Task: estimate the DFT (r2SCAN) result for PdLi₂TeO₆ in Pnn2.
Answer: electron effective mass 3.60 m₀

Q: What does r2SCAN+rVV10 give for TiCs₂I₂Br₄ in I4/mmm?
A: The electron effective mass is 2.60 m₀.

Q: What does DFT (r2SCAN) give for W₂DyLiO₈ in P2/c?
A: The electron effective mass is 5.20 m₀.

Task: estimate the r2SCAN+U result for SnCoTeO₆ in P3̄1c.
Answer: electron effective mass 0.31 m₀

Q: What does DFT (r2SCAN) give for KIF₄ in I4/mcm?
A: The electron effective mass is 1.10 m₀.

Task: estimate the r2SCAN+rVV10 result for NbAsPCl₁₃ in Cmc2₁.
Answer: electron effective mass 43.00 m₀

Q: What does r2SCAN+rVV10 give for Te2Se in P63mc?
A: The electron effective mass is 0.14 m₀.

Task: estimate the DFT (r2SCAN) result for PtSi₆₄ in R3̄m.
Answer: electron effective mass 0.39 m₀

Q: What does DFT (r2SCAN) give for pyrochlore Ru₂Nd₂O₇?
A: The electron effective mass is 1.30 m₀.

Task: estimate the DFT (r2SCAN) result for Sn₂TlSbO₈ in Cmmm.
Answer: electron effective mass 0.18 m₀

Q: What does r2SCAN+rVV10 give for C₁₂H₁₄Br₂CdN₂ in P2₁/c?
A: The electron effective mass is 4.50 m₀.

Task: estimate the r2SCAN+U+rVV10 result for VSn₂Br₆ in P2₁/c.
Answer: electron effective mass 0.72 m₀

Q: What does r2SCAN+U give for NaCoAsO4 in R-3?
A: The electron effective mass is 0.45 m₀.

Q: What does r2SCAN+rVV10 give for CaLiCsCl₄ in P2₁/m?
A: The electron effective mass is 0.54 m₀.

Task: estimate the DFT (r2SCAN) result for Mg₂LaH₇ in P4₁2₁2.
Answer: electron effective mass 1.30 m₀

Q: What does DFT (r2SCAN) give for Li₆NClF₂ in C2/m?
A: The electron effective mass is 0.54 m₀.

Q: What does r2SCAN+rVV10 give for C24H18N6O2 in P-1?
A: The electron effective mass is 3.90 m₀.

Task: estimate the r2SCAN+rVV10 result for AlFrP₂S₇ in C2.
Answer: electron effective mass 1.40 m₀

Q: What does DFT (r2SCAN) give for Cs₃SmP₂O₈ in P3̄m1?
A: The electron effective mass is 0.68 m₀.

Task: estimate the DFT (r2SCAN) result for ThBrF₃ in Pnma.
Answer: electron effective mass 5.80 m₀

Q: What does DFT (r2SCAN) give for LaTaRh2Sb2 in Pmn21?
A: The electron effective mass is 0.52 m₀.

Q: What does r2SCAN+rVV10 give for CuAlSe2 in P42/m?
A: The electron effective mass is 0.73 m₀.

Q: What does r2SCAN+rVV10 give for C5H9N2O4P in P21?
A: The electron effective mass is 8.90 m₀.

Q: What does DFT (r2SCAN) give for Cu₂YDyO₂Se₂ in P4mm?
A: The electron effective mass is 0.29 m₀.

Task: estimate the DFT (r2SCAN) result for Ca₂Ba₃Si₂N₆ in C2/c.
Answer: electron effective mass 0.62 m₀

Task: estimate the r2SCAN+U+rVV10 result for MnSnCl4 in Pmn21.
Answer: electron effective mass 0.55 m₀

Task: estimate the DFT (r2SCAN) result for VAg₃O₄ in P4̄3n.
Answer: electron effective mass 1.30 m₀

Q: What does DFT (r2SCAN) give for Mo₂BiAgO₈ in I4̄?
A: The electron effective mass is 1.70 m₀.

Q: What does r2SCAN+rVV10 give for AcIn₂KBr₆ in R3?
A: The electron effective mass is 1.30 m₀.

Task: estimate the DFT (r2SCAN) result for KBeUS4 in P21/m.
Answer: electron effective mass 2.20 m₀

Task: estimate the DFT (r2SCAN) result for Y₂CeLi₃Se₆ in C2/m.
Answer: electron effective mass 0.63 m₀

Task: estimate the DFT (r2SCAN) result for YGaTeO6 in P-31c.
Answer: electron effective mass 0.51 m₀